Calculations on BaRuInGa2 (P4/mmm) with r2SCAN yield a maximum ρλ over the transport axes of 39.5 ×10⁻¹⁶ Ω m².

Calculations on Ba2Au6SnSb (barium gold tin antimonide) (C2/m) with r2SCAN yield a maximum ρλ over the transport axes of 35.2 ×10⁻¹⁶ Ω m².

Calculations on BiZrIrO6 (bismuth zirconium iridium oxide) (P-31c) with r2SCAN yield a maximum ρλ over the transport axes of 83.2 ×10⁻¹⁶ Ω m² and a current spin polarization of -100 %.

With r2SCAN, we obtain for the Ba-Mg-Ga compound Ba2Mg16Ga (R3m) a maximum ρλ over the transport axes of 30.9 ×10⁻¹⁶ Ω m².

With r2SCAN, we obtain for AlCuRhMg3Y3 (P-6) a maximum ρλ over the transport axes of 27.1 ×10⁻¹⁶ Ω m².

Calculations on CaNi (Cmcm) with r2SCAN yield a maximum ρλ over the transport axes of 39.7 ×10⁻¹⁶ Ω m².

Calculations on the Zn-Al compound Zn5Al2 (P4/mbm) with r2SCAN yield a maximum ρλ over the transport axes of 12.8 ×10⁻¹⁶ Ω m².

With r2SCAN+rVV10, we obtain for Pd3PtSe8 (palladium platinum selenide) (R-3m) a maximum ρλ over the transport axes of 79.8 ×10⁻¹⁶ Ω m².

Calculations on the Sr-Pd-Zn compound Sr3Pd3Zn2 (Cmcm) with r2SCAN yield a maximum ρλ over the transport axes of 40.6 ×10⁻¹⁶ Ω m².

Calculations on MnAu2Br6 (manganese gold bromide) (C2/c) with r2SCAN+U+rVV10 yield a maximum ρλ over the transport axes of 730 ×10⁻¹⁶ Ω m² and a current spin polarization of -12 %.

With r2SCAN, we obtain for the Mg-Rh compound MgRh3 (Imm2) a maximum ρλ over the transport axes of 18.2 ×10⁻¹⁶ Ω m².

Calculations on Nb6VW (Amm2) with r2SCAN yield a maximum ρλ over the transport axes of 12.0 ×10⁻¹⁶ Ω m².